Simulation summary

HSE06@PBE predicts that GaBNP [P-6m2] (remark: doubtful: the step to a band edge, which was taken from another method's bands, may not hold here) has a calculated E_gap of 1.70 eV. revPBE predicts that Au2Ni3Sn2 [C2/m] (-0.75% uniaxial strain along [001]) has a calculated E_gap of 0.00 eV. PBE0 predicts that Mg3ZnO4 [P3m1] (+3% biaxial strain in the (11-20) plane, other dimensions held) has a calculated E_gap of 4.37 eV. PBE+D4 predicts that In5P4As [I-4m2] has a calculated E_gap of 0.33 eV. HSE06@PBE predicts that Cs2LiLaCl6 [P4/mmm] (P4/mmm order with 33% unlike pairs) has a calculated E_gap of 4.51 eV. LAK gives MgCd5S3Se3 [Pm] a calculated E_gap of 1.87 eV. PBEsol predicts that HfTiV2Si4 [Pm] (+3% shear strain between [100] and [010]) has a calculated E_gap of 0.00 eV. HSE06@PBE gives ZnSiN2 [P3m1] (+3% biaxial strain parallel to (11-20), zero out-of-plane strain) a calculated E_gap of 1.67 eV. PBE gives La2Sb [I4/mmm] ((001) plane strained biaxially by -0.8%) a calculated E_gap of 0.00 eV. In experiments on unstrained La2Sb (I4/mmm), the band gap is 0 eV (a metal, no gap). LDA predicts that HfTi4Se10 [P-3m1] ((0001) plane strained biaxially by -3.6%) has a calculated E_gap of 0.00 eV. mBJ predicts that cubic perovskite MgTiO3 has a calculated E_gap of 3.04 eV. In experiments on MgTiO3 (R-3), the band gap is 3.7 eV (298 K). PBE gives TaWCN [Pmm2] (+1.5% uniaxial deformation along [001]) a calculated E_gap of 0.00 eV.